DFT results

compound & space group & system & method & remark & result & measured \\
\hline
monoclinic Hf$_2$S$_4$Se$_2$Zr & Cm & - & r²SCAN+D3(BJ) & - & theoretical E$_g$^dir 1.274 eV & - \\
orthorhombic As$_2$Ba$_2$Mg & Cmc2$_1$ & - & HSE12s & - & theoretical E$_g$^dir 1.510 eV & - \\
tetragonal Ca$_3$N$_6$W$_2$ (101) surface & I4/mmm & 7.6 Å slab & HISS+SOC & - & theoretical E$_g$^dir 2.047 eV & - \\
tetragonal CdPb$_4$S$_5$ (001) surface & I4/m & 11.7 Å slab & DFT (PBEsol) & - & theoretical E$_g$^dir 1.414 eV & - \\
hexagonal CuPSr (11$\bar{2}$0) surface & P$\bar{6}$m2 & 18.2 Å slab & hybrid DFT (HSE06) & doubtful & theoretical E$_g$^dir 0.252 eV & - \\
tetragonal BeCd$_3$Te$_4$ & I$\bar{4}$2m & - & DFT (PBEsol) & - & theoretical E$_g$^dir 1.168 eV & - \\
MgBe2P2 & P-3m1 & (11-20) surface, 9.1 Å film & DFT (PBEsol) & - & theoretical E$_g$^dir 1.111 eV & - \\
MgCdZnTe3 & Imm2 & (010) surface, 4.5 Å film & DFT (LDA) & - & theoretical E$_g$^dir 2.338 eV & - \\
monoclinic SrZrO$_3$ (SZO) & C2/c & - & optB88-vdW & - & theoretical E$_g$^dir 4.234 eV & - \\
tetragonal MgC$_2$ (magnesium acetylide) & P4$_2$/mnm & (110) surface plane, 13.9 Å slab & HISS & - & theoretical E$_g$^dir 4.239 eV & - \\
RbAlO2 & I-42d & (110) surface, 15.8 Å film & hybrid DFT (HSE06) & - & theoretical E$_g$^dir 4.391 eV & - \\
monoclinic BaTiO$_3$ (BTO) & C2/m & (001) surface plane, 6.0 Å slab & hybrid DFT (HSE06) & - & theoretical E$_g$^dir 5.029 eV & bulk BaTiO3 (tetragonal, P4mm): smallest direct gap = 3.05 eV (single crystal, 298 K, from k^2 extrapolation, optical absorption edge) \\
RbLiGeF6 & P312 & (11-20) surface, 5.2 Å film & hybrid DFT (HSE06) & - & theoretical E$_g$^dir 8.458 eV & - \\
orthorhombic O$_3$PdRa$_2$ (001) surface & Immm & 6.7 Å slab & HSE12s & - & theoretical E$_g$^dir 2.443 eV & - \\
rhombohedral KBr$_3$ (potassium tribromide) & R$\bar{3}$m & (10$\bar{1}$0) surface plane, 10.7 Å slab & hybrid DFT (HSE06) & - & theoretical E$_g$^dir 2.970 eV & - \\
rhombohedral Al$_2$As$_4$BIn & R3m & - & hybrid DFT (HSE06) & - & theoretical E$_g$^dir 0.157 eV & - \\
orthorhombic NaIO$_3$ (sodium iodate) & Pnma & (100) surface plane, 9.6 Å slab & DFT (LDA) & - & theoretical E$_g$^dir 3.448 eV & - \\
monoclinic BaMoO$_4$ (barium molybdate) & P2$_1$/m & (001) surface plane, 7.5 Å slab & HISS+SOC & - & theoretical E$_g$^dir 6.705 eV & bulk BaMoO4 (scheelite, I41/a): optical gap = 4.47 eV (powder, ball-milled 30 min at 850 rpm, crystallite size 27 nm, UV-Vis absorption) \\
orthorhombic Al$_2$As$_3$B (010) surface & Imm2 & 5.7 Å slab & GW (G0W0@r²SCAN) & - & theoretical E$_g$^dir 1.482 eV & - \\
CdGa4Bi4S & R3m & (010) surface, 8.9 Å film & hybrid DFT (HSE06) & - & theoretical E$_g$^dir 0.987 eV & - \\
Cs2KI3 & - & (11-20) film, about 10 Å thick ({110} on the underlying cubic axes), with Na for the outermost Cs & HSEsol & - & theoretical E$_g$^dir 3.905 eV & - \\
tetragonal Ge$_3$Si (110) surface & I$\bar{4}$2d & film thickness: 11.9 Å, termination: H & hybrid DFT (HSE06) & - & theoretical E$_g$^dir 1.537 eV; surface energy referenced to the bulk and molecular H$_2$ 0.261 J m⁻² & - \\
tetragonal Ag$_2$O$_4$SiZn (100) surface & I$\bar{4}$ & 7.4 Å slab & DFT (PBEsol) & - & theoretical E$_g$^dir 0.822 eV & - \\
trigonal BaSb$_2$Zn$_2$ (11$\bar{2}$0) surface & P$\bar{3}$m1 & 9.1 Å slab & HSE12s & - & theoretical E$_g$^dir 1.417 eV & - \\
In2Al2NP3 & P3m1 & (11-20) surface, 3.8 Å film & HSE12s & - & theoretical E$_g$^dir 3.015 eV & - \\
hexagonal BaLiP (11$\bar{2}$0) surface & P$\bar{6}$m2 & 8.7 Å slab & HISS & - & theoretical E$_g$^dir 1.283 eV & - \\
ZrSnO4 & I-4m2 & (100) surface, 9.9 Å film & HISS+SOC & - & theoretical E$_g$^dir 5.027 eV & - \\
monoclinic N$_3$NbSr$_2$ (001) surface & C2/c & 18.7 Å slab & hybrid DFT (HSE06) & - & theoretical E$_g$^dir 2.827 eV & - \\
tetragonal AlBaGaTe$_4$ (100) surface & P4/nbm & 16.8 Å slab & HSE12 & - & theoretical E$_g$^dir 2.299 eV & - \\
trigonal Ca$_2$N$_2$Sr (11$\bar{2}$0) surface & P$\bar{3}$m1 & 7.9 Å slab & hybrid DFT (HSE06) & - & theoretical E$_g$^dir 1.256 eV & - \\
orthorhombic CaClCs$_2$I$_3$ (010) surface & Immm & 15.1 Å slab & HSEsol & - & theoretical E$_g$^dir 4.585 eV & - \\
monoclinic Bi$_2$O$_6$S (001) surface & C2/c & 15.6 Å slab & HISS & - & theoretical E$_g$^dir 5.120 eV & - \\